Simulation summary

LAK predicts that Mg2AsCl [R3m] has a V/N of 27 Å^3/atom.